First-principles data

tetragonal NaAuSe (space group P4/nmm)
functional: PBE
formation enthalpy: -0.46 eV atom⁻¹

monoclinic HfTiNb2N4 (space group P2/m)
functional: SevenNet-0 (machine-learned potential)
formation enthalpy: -1.39 eV atom⁻¹

monoclinic Mg2Cd2P2BrCl (space group C2)
functional: PET-OMAD-S (machine-learned potential)
formation enthalpy: -0.68 eV atom⁻¹

Zn7S6Se (space group Imm2)
functional: MACE-MPA-0 (machine-learned potential)
formation enthalpy: -0.80 eV atom⁻¹

Eu5Co2C6 (space group R-3m)
functional: PBE+U
formation enthalpy: 0.57 eV atom⁻¹

orthorhombic HfZrW2Cr2 (space group Imm2)
functional: PBE
remark: doubtful: it includes the strain energy of another functional's geometry
formation enthalpy: -0.09 eV atom⁻¹

orthorhombic CaGa2Al2 (space group Imm2)
functional: PBEsol+D3(BJ)
remark: doubtful: it includes the strain energy of another functional's geometry
formation enthalpy: -0.30 eV atom⁻¹

orthorhombic Mg3ZnF8 (space group Cmmm)
functional: PBE
remark: doubtful: it includes the strain energy of another functional's geometry
formation enthalpy: -3.26 eV atom⁻¹